r2SCAN+rVV10 run on TeO3 (tellurium(VI) oxide) in Fd-3m finished: density = 4.69 g/cm³, energy above competing phases = 62 meV/atom, cohesive energy = 3.71 eV/atom [measured: TeO3 (amorphous, α): density = 5.075 g/cm³ (289 K)]
r2SCAN run on CrGa4 in Im-3m finished: density = 6.26 g/cm³, energy above competing phases = -49 meV/atom, cohesive energy = 3.07 eV/atom, states at Fermi level = 0.08 per eV per atom
r2SCAN run on Ba2LaIn4B4N4 in Fmm2 finished: density = 5.15 g/cm³, energy above competing phases = 107 meV/atom, cohesive energy = 5.08 eV/atom, states at Fermi level = 0.44 per eV per atom
vdW-DF3-opt2 run on Si39P2Se40S39 in P1 finished: density = 3.15 g/cm³, energy above competing phases = 26 meV/atom